| Compound | Case | Functional | Remark | Shortest N_ads–Ge_surf bond distance [Å] | Largest change in N–H bond distance upon adsorption [Å] |
|---|---|---|---|---|---|
| NH$_2$ on the Ge(100)-(2×1):Cl surface, one Cl on every dimer atom | coverage 0.78 per nm², intact | r²SCAN+rVV10 | at best metastable, as a reacted form is lower in r2SCAN+rVV10; a bond of the surface opens | 1.83 | -0.008 |